DFT results

GaAs (#216), Ga-site B at the (111) ISF, 0 charge state, referenced to the corresponding site in the bulk by PBEsol on rescaled r²SCAN geometries (VASP) (remark: not checked against measurements) => site energy at 0.4 Å from the fault center toward the cation face (hexagonal stacking) 0.031 eV, relative energy of the site in a hexagonally stacked layer 2.9 Å from the fault centre towards the anion-terminated face 0.051 eV, site energy at 3.7 Å from the fault center toward the cation face (cubic stacking) -0.011 eV
gaseous Si(allyl)(NMe2)3 by PBE0-D3(BJ) => permanent dipole moment 0.83 D, HOMO level -6.00 eV, calculated HOMO-LUMO separation 5.75 eV, zero-point vibrational energy (ZPVE) 839.8 kJ/mol, S⦵(298 K) 571 J/(mol K), strongest IR band position (harmonic) 1022 cm^-1
one Ag atom on free-standing graphene with a four-atom hole (one C and its three neighbours) whose 6 rim atoms each carry one H, where it lands by r²SCAN+rVV10 (remark: this method missed its lab check) => distance from the sheet's mid-plane 1.47 angstrom
Pb₂ZrTiO₆ (#160), Nb_Zr by r²SCAN with HSE06 band edges (remark: a charge may not be stable; this method missed its lab check on levels) => ZPL energy for hole capture by the 0 charge state 3.34 eV, relaxation energy E_rel (hole capture, initial charge 0) 0.57 eV, average phonon energy ⟨ħω⟩ for hole trapping at a defect of charge 0 56 meV, classical hole capture barrier from the configuration coordinate diagram (initial charge 0) 3.37 eV, free-to-bound emission linewidth at 300 K (hole capture in charge state 0) 0.47 eV
Al₂O₃ on InGaZnO₄ (both amorphous), O atom (bonded to 1 Ga at 1.82 Å, 1 Al at 1.82 Å and 1 In at 2.15 Å; 2.6 Å from the defect's centre; 0.2 Å into the amorphous Al2O3 from the interface) at an O vacancy with added N (charge -1; 2.6 Å into the amorphous Al2O3 from the interface) in a stack by PBEsol ΔSCF on HSE06 geometries (remark: atoms' shifts narrowly missed their lab check; one small model of the interface; includes a wider rearrangement of the stack; the band offset between the layers probably has the wrong sign) => oxygen 1s binding energy minus its average over the interior of the amorphous InGaZnO₄ lacking the defect 0.20 eV, initial-state contribution to the O 1s core-level shift relative to the mean line position inside defect-free amorphous InGaZnO₄ -0.46 eV, final-state shift ΔE_FS(O 1s) vs. the mean line inside a-InGaZnO₄ without the defect 0.66 eV
the Σ9 (111)/(-1-15)[1-10] asymmetric tilt grain boundary in bcc W by LAK + Landauer transport (remark: the same calculation in r2SCAN missed its lab check) => area-normalized resistance 1.99 fΩ m², average reflection probability R for electrons incident from the (111) grain 59.0 %, average reflection probability R for electrons incident from the (-1-15) grain 60.8 %, Landauer conductance per unit area 0.3010 ×10¹⁵ S/m²
fluorine-doped TiO₂ anatase (4 F in place of oxygen and 1 vacant titanium site in 8 formula units), stress-free, lowest-energy arrangement identified by r²SCAN+rVV10 (remark: this method missed its lab check; these methods wrongly put other TiO2 phases below rutile) => E − E_rutile 45.9 meV per formula unit
Mo (#229), substitutional Rh on the Mo site at the maximum of the generalized stacking fault energy (GSFE) curve for 1/2[11-1] slip on the (112) plane by r2SCAN meta-GGA => Bader charge on Rh at the site closest to the fault plane -0.94 e, shortest interatomic distance from Rh at the site adjacent to the fault plane (closest site) 2.638 angstrom, Q_Bader(Rh), far from the fault -0.96 e, d_NN(Rh) far from the fault 2.761 angstrom, relaxation volume far from the fault -1.6 Å3
diamond-cubic Ge (#227), Au_Ge, spin-polarized, total moment 0 μB at charge state -1 and 1 μB at charge state -2 by HISS (remark: the spin is unsure; such barriers missed their lab check, and real ones can be far lower) => classical e⁻ capture barrier (CCD curve crossing, q_initial = -1) 0.12 eV, nonradiative electron capture barrier in the Marcus approximation, charge state -1 before capture 0.10 eV, hole capture barrier from Marcus theory (initial charge state -2) 1.06 eV
α-Al₂O₃ (#167), C_Al-C_Al associate, charge state -2 by r2SCAN meta-GGA (remark: leaves out electrons in basins with no nucleus) => ⟨q_Bader⟩ over 2 Al atoms at 3.5 Å from the defect centre 2.51 e
lutetium-doped wurtzite GaN (41.7% of cation sites), zero pressure, one Ga₂₈Lu₂₀N₄₈ SQS, single-domain state by r2SCAN meta-GGA (remark: not checked against measurements) => stiffness matrix element C11 242 GPa, stiffness matrix element C12 126 GPa, stiffness matrix element C13 120 GPa, stiffness matrix element C33 199 GPa, stiffness matrix element C44 67 GPa
MoS₂ monolayer on a polar CuGaP₂Se₆ monolayer, 2×2/1×1 stack, matching strain applied to the polar layer, its Cu-free side facing MoS₂ and its polarization P pointing away by HSE06 on r²SCAN+rVV10 geometries (remark: not checked against measurements) => valence-band offset ΔE_v (MoS₂ minus polar layer) 0.064 eV, valence band edge E_v of MoS₂ referenced to the vacuum level beneath the polar layer -5.973 eV, ΔE_C (MoS₂ − polar layer) 0.314 eV, conduction band edge E_c of MoS₂ with respect to the vacuum level beneath the polar layer -3.825 eV
Cu2O(100) with 5.6 bridging OH per nm² (a model of copper's native oxide), reaction O-H* + HfCl4 → O-HfCl3* + HCl at a full inhibitor layer of butylphosphonic acid (bound by BuPO3H2 + OH* → PC4H10O3* + H2O; 5.6 per nm²), less one molecule per cell,, 1.43 nm² cell by r²SCAN+rVV10 (remark: not checked against measurements; the reference layer relaxed to a lower form) => overall energy change of reaction from isolated reactants to isolated products -0.02 eV
a shorted capacitor of tetragonal (P4mm) KNbO3 (001) between Ag(001) electrodes, 16 cation planes thick, ending in NbO2 below and KO above, fcc Ag strained to fit the film, abrupt single-domain model, polarized toward the top interface, reached by spontaneous reversal from the opposite polarity by TASK on r²SCAN+rVV10 geometries (remark: the same calculation in HSE06 missed its lab check; sensitive to the k-mesh; carriers spilled into the film in r2SCAN+rVV10, so barriers and fields reflect a pinned band edge, not the interface) => electron injection barrier at the electrode from which the polarization points away -0.61 eV, Schottky barrier for electrons Φ_Bn (P toward the contact) 0.72 eV, Φ_p (P pointing away from the interface) 3.06 eV, hole barrier height for polarization directed toward the interface 1.73 eV
gaseous GeMe3(OtBu), name: (tert-butoxy)trimethylgermane by ωB97M-V//ωB97X-D3(BJ) => proportion of O 2p character in the vertically ionised molecular orbital 61 %, proportion of C 2p character in the vertically ionised molecular orbital 30 %, r_rms of the orbital vacated on vertical ionisation 1.8 angstrom
amorphous SiO₂ with 4.1 OH groups/nm², Cl atom (in Cl2Ta; bonded to Ta) of the adsorbed product of the step O-H* + (O)2TaCl3* → (O)3TaCl2* + HCl (earlier: TaCl5 binds at O-H and loses Cl as HCl, then the grafted group loses Cl as HCl to another O-H), θ = 0.69 nm⁻² by HSE06 ΔSCF on r²SCAN+rVV10 geometries (remark: its lab check passed, but had no case like this; one small patch, and a learned potential made the glass; the surface is metastable, as it has a lower form; the product may have lower forms) => Cl 2p3/2 XPS peak position on a binding-energy scale zeroed at the adsorbate-free surface's vacuum level and calibrated with one measured line 205.83 eV
gaseous Si(NsBu2), name: (di-sec-butylamido)silicon by binary-encounter-Bethe (BEB) theory on Hartree-Fock orbitals with an ωB97M-V threshold (remark: not checked against measurements) => σ_ion (total, electron impact, 8 eV) 0.788 Å², σ_ion (total, electron impact, 10 eV) 1.44 Å², σ_ion (total, electron impact, 12 eV) 2.39 Å², σ_ion (total, electron impact, 15 eV) 4.64 Å², σ_ion (total, electron impact, 20 eV) 10.3 Å², σ_ion (total, electron impact, 30 eV) 18.7 Å²
5-layer stack of MoS2 in AbA CaC BcB CaC AbA stacking, stacking notation starts at the bottom, capitals mark anions by optB86b-vdW (remark: not checked against measurements) => vertical distance between the adjacent surface atomic planes of layers 1 and 2, counted from the bottom 3.035 angstrom, vertical distance between the adjacent surface atomic planes of layers 2 and 3, counted from the bottom 3.035 angstrom, vertical distance between the adjacent surface atomic planes of layers 3 and 4, counted from the bottom 3.035 angstrom, vertical distance between the adjacent surface atomic planes of layers 4 and 5, counted from the bottom 3.035 angstrom
reaction Rh(C2H4)2(Cp)* → Rh(C2H4)(Cp)* + C2H4* on Rh(111) precovered with 1.9 (Cp) per nm², periodic surface cell of 1.57 square nanometres by rev-vdW-DF2 (remark: this method missed its lab check on clean surfaces' barriers; only an estimate, as no saddle converged) => energy barrier for the surface reaction from the adsorbed initial state 1.08 eV, ΔE_TS relative to the clean surface (gas-phase reference for both) -0.05 eV
planar-constrained hexagonal h-GaN with 25% of the cations replaced by Mg and 25% by Ti, no applied stress, one SQS realization with cell contents Ga₂₄Mg₁₂Ti₁₂N₄₈ by DFT (PBEsol) (remark: not checked against measurements) => total energy relative to the wurtzite structure 130.0 meV per formula unit
bare Ru(0001) slab, reaction [C2H5O]* + Hf(NEtMe)4 → NEtMe* + [C2H5O]Hf(NEtMe)3 (Hf(NEtMe)4 = tetrakis(ethylmethylamido)hafnium) at a full inhibitor layer of ethanol (bound by EtOH → C2H5O* + ½ H2; 5.7 per nm²), 1.57 nm² periodic slab model by optB88-vdW//r²SCAN+rVV10 (remark: not checked against measurements) => reaction energy to the adsorbed products, relative to the separated reactants -0.89 eV
CH3 adsorbed on Si-terminated NbSi2(10-12) by optB88-vdW//rev-vdW-DF2 (remark: the same calculation in rev-vdW-DF2 missed its lab check on binding energies) => harmonic Gibbs free energy of adsorption at 10 Pa and 200 °C -1.21 eV, harmonic Gibbs free energy of adsorption at 10 Pa and 300 °C -0.96 eV, harmonic Gibbs free energy of adsorption at 10 Pa and 400 °C -0.72 eV
Pd₂In (#62), r²SCAN meta-GGA geometry, axes labelled c, a, b from longest to shortest by r²SCAN + Boltzmann transport with a constant mean free path (remark: this method missed its lab check; the mean Hall coefficient's sign depends on the scattering that is assumed; the bands' parts of the mean Hall coefficient nearly cancel, so unequal scattering could change even its sign; so anisotropic that a polycrystal's value can lie far from the mean) => initial slope dρ_H/dB of the ordinary Hall resistivity for B ∥ a at 295 K (negative if electron-like) 0.748 ×10⁻¹⁰ m³/C, low-field Hall coefficient R_0 for H ∥ b at T = 295 K -3.22 ×10⁻¹⁰ m³/C, ordinary part of the weak-field Hall coefficient at 295 K for H//c (R_H < 0 if electron-like) 1.42 ×10⁻¹⁰ m³/C, ordinary Hall effect (OHE) coefficient averaged over orientations at 295 K (weak field, negative for electrons) -0.349 ×10⁻¹⁰ m³/C
Ag_2/NiAl(110) (clean surface), lowest-energy structure lying parallel to the surface by r²SCAN+rVV10 => shortest Ag-Ag distance in the cluster 2.89 angstrom, nearest-neighbour distance to surface Ni 2.55 angstrom, sum of the Bader charges of the cluster atoms -0.40 e, cluster net spin magnetic moment from Hirshfeld analysis 0.0 μB, E_adh (vs. isolated cluster at its as-adsorbed geometry, positive if bound) 4.30 eV
N vacancy in the near-interface region of SiO₂ on polar-face GaN, 1.3 Å into the GaN from interface 1, the Ga face, (0001), of GaN against SiO2, total charge +1, reaction: the N vacancy + H2 → 2 H on its cations by r2SCAN meta-GGA (remark: one path at one site in one model; not checked against measurements) => activation energy of the forward reaction 1.26 eV, reverse barrier 1.87 eV, ΔE_rxn -0.61 eV
dissociative ionization of gaseous Co(SiCl₃)(CO)₄ by electron impact to give Co(CO)₄ + SiCl₃⁺ + 2 e⁻ by r²SCAN-D4//ωB97X-D3(BJ) (remark: not checked against measurements; the double hybrid and the other functionals disagree) => thermodynamic energy threshold E_thr at 0 K 10.57 eV
Si-Si bond cleavage by aqueous HF in the Si(GeH₃)₂(OH)-SiH₃ cluster model of SiGe, with 3 extra explicit water molecules and 1 M etchant, via an associative route by ωB97M-V/SMD//B3LYP-D4 (remark: this method missed its lab check) => electronic complexation energy (reactant complex minus separated reactants) -34.4 kJ/mol, electronic energy ΔE of transition state 1 (2 hydrogen transfers and Si–F bond formation) referenced to the free reactants 1.8 kJ/mol, electronic energy change on forming the intermediate adduct from the isolated reactants -6.4 kJ/mol, electronic energy of the second transition state relative to the separated reactants (Si-Si breaks and 2 H transfers) 38.6 kJ/mol, ΔE_el(separated reactants → product complex) -136.1 kJ/mol
an O vacancy in amorphous Ga-Zn oxide (Ga:Zn = 1:5), 150-atom sample no. 3, Fermi level at the conduction band minimum, against ½O2 by HISS (remark: a learned potential made the glass; not checked against measurements) => sum of the lowest formation energy and the long-range migration barrier, charge +2 5.86 eV
gaseous WF2 by PBE0-D3(BJ) (remark: spin-orbit coupling is treated only roughly; a ground state's spin is unsure) => distance from the central W to the ligand F atom 1.815 angstrom, IAO charge on the central W 0.85 e, Q_Bader of the central W 1.33 e
the gas-phase dissociative electron attachment e⁻ + SiHMeCl → SiHCl + CH3⁻ by B2GP-PLYP-D3(BJ)//ωB97X-D3(BJ) (remark: not checked against measurements) => thermodynamic energy threshold E_thr at 0 K 2.51 eV
NiB (#63), (010) single crystal, transport along [100], fully diffuse surface scattering (p = 0) by r²SCAN + a Boltzmann size-effect model (remark: not checked against measurements; its bulk resistivity comes from a calculation that missed its lab check) => ρ_film (5 nm, 295 K) 21.9 μΩ-cm, ρ_film (10 nm, 295 K) 17.3 μΩ-cm, ρ_film (20 nm, 295 K) 14.5 μΩ-cm
free pair of neutral potassium and bromine atoms, lowest electronic state found, interaction energy divided by the bare nuclear Coulomb repulsion by scalar-relativistic r²SCAN (remark: not checked against measurements) => interatomic screening function at 1.1 Å separation 0.00982, interatomic screening function at 1.2 Å separation 0.00729, interatomic screening function at 1.3 Å separation 0.00549, interatomic screening function at 1.4 Å separation 0.00419, interatomic screening function at 1.5 Å separation 0.00318, interatomic screening function at 1.6 Å separation 0.00230